Task: estimate the ωB97X-D3(BJ) result for the protolytic elimination of HCl from RuCl4 + H2O2 to form Ru(OOH)Cl3 in the gas phase.
Answer: distance between the newly bonded Ru and O atoms in the first product 1.80 angstrom, Mayer bond order of the first product's new ruthenium–oxygen bond 1.20, q_Ru (Hirshfeld, product 1) 0.55 e, r(H–Cl) for the bond formed in the second product 1.28 angstrom and MBO(H–Cl) for the new bond in the second product 0.99

Q: What does ωB97X-V give for the transition state of the gas-phase protolysis Ru(acac)2(CO)2 + HI → Ru(acac)I(CO)2 + Hacac (singlet path; Hacac: acetylacetone (enol), acac: acetylacetonate)?
A: The r_Ru–O (breaking bond) is 2.16 angstrom, the Mayer bond order of the scissile ruthenium–oxygen bond is 0.41, the r_H–I (breaking bond) is 2.27 angstrom, the Mayer bond order of the scissile hydrogen–iodine bond is 0.24, the bond-forming Ru···I distance is 3.46 angstrom and the Mayer bond order of the forming Ru-I bond is 0.31.

Task: estimate the ωB97X-D3(BJ) result for the gas-phase protolysis RuCp2 + CH3CH2OH → Ru(CH3CH2O)Cp + CpH.
Answer: distance between the newly bonded Ru and O atoms in the first product 1.85 angstrom, Mayer bond order of the first product's new ruthenium–oxygen bond 0.81, q_Ru (Hirshfeld, product 1) 0.34 e, r(H–C) for the bond formed in the second product 1.11 angstrom and MBO(H–C) for the new bond in the second product 0.92

Q: What does ωB97X-D3(BJ) give for the protolytic elimination of HCl from RuCl2(CO)3 + HCOOH to form Ru(HCOO)Cl(CO)3 in the gas phase?
A: The distance between the newly bonded Ru and O atoms in the first product is 2.13 angstrom, the Mayer bond order of the first product's new ruthenium–oxygen bond is 0.94, the q_Ru (Hirshfeld, product 1) is 0.41 e, the r(H–Cl) for the bond formed in the second product is 1.28 angstrom and the MBO(H–Cl) for the new bond in the second product is 0.99.